DFT results

Ru2Si4Ti3V [Amm2, no. 38] (+3% [010] uniaxial strain) was studied in r2SCAN meta-GGA, where its maximum first-shell bond length around vanadium equals 3.297 Å and its mean transverse strain ε_trans equals -0.848 %. NaLiV2Se3S [C2/m] (+1.5% biaxial strain in the (001) plane) was studied in HSE06 hybrid DFT, where its maximum first-shell bond length around vanadium equals 2.499 Å and its strain perpendicular to the (001) plane equals -0.688 %. Within r2SCAN meta-GGA, VWZr [Imma, no. 74] (-1.2% [001] uniaxial strain) is found to have a maximum first-shell bond length around vanadium of 2.677 Å and a mean transverse strain ε_trans of 0.480 %. Within r2SCAN meta-GGA, HfO8Ti2V [C222, no. 21] (+1.6% biaxial strain parallel to (100)) is found to have a maximum first-shell bond length around vanadium of 1.982 Å and a strain perpendicular to the (100) plane of -1.828 %. Au2V [Cmcm, no. 63] (-1.5% biaxial strain parallel to (001)) was studied in DFT (PBEsol), where its maximum first-shell bond length around vanadium equals 2.790 Å and its strain perpendicular to the (001) plane equals 0.842 %. Nb2NiV [Ama2, no. 40] (+0.8% [010] uniaxial strain) was studied in r2SCAN meta-GGA, where its maximum first-shell bond length around vanadium equals 3.060 Å and its mean transverse strain ε_trans equals -0.256 %. Within r²SCAN+D3(BJ), PtV2S6 [C2/m] (+1% uniaxial strain along [010]) is found to have a maximum first-shell bond length around vanadium of 2.473 Å and a mean transverse strain ε_trans of -0.170 %. Hf2N4VZr [Pmmm, no. 47] was studied in r2SCAN meta-GGA, where its maximum first-shell bond length around vanadium equals 2.243 Å. B6CaCrV [Imm2, no. 44] (+1.6% biaxial strain parallel to (001)) was studied in r2SCAN meta-GGA, where its maximum first-shell bond length around vanadium equals 2.257 Å and its strain perpendicular to the (001) plane equals -0.825 %. Within r2SCAN meta-GGA, V2WO8 [Cmm2] (-0.5% biaxial strain in the (001) plane) is found to have a maximum first-shell bond length around vanadium of 1.992 Å and a strain perpendicular to the (001) plane of 0.730 %. Within r2SCAN meta-GGA, CV2W [Cmcm, no. 63] is found to have a maximum first-shell bond length around vanadium of 2.394 Å. Within r2SCAN meta-GGA, Ta7V [Pmmm, no. 47] is found to have a maximum first-shell bond length around vanadium of 2.841 Å. Ba2HO3V [Immm, no. 71] (at 3 gigapascals) was studied in HSE06 hybrid DFT, where its maximum first-shell bond length around vanadium equals 1.991 Å and its ΔV/V equals -2.803 %.